First-principles data

Formula & Space group & Method & Result \\
\hline
TiNb4N10 & P4/mmm & DFT (r2SCAN) & modulus of rigidity (G) 83 GPa; Young's modulus E 214 GPa \\
Zn$_{2}$Be$_{3}$Si$_{5}$N$_{10}$ & Pna2$_{1}$ & hybrid DFT (HSE06) & magnetic moment 0.00 μ_B/atom \\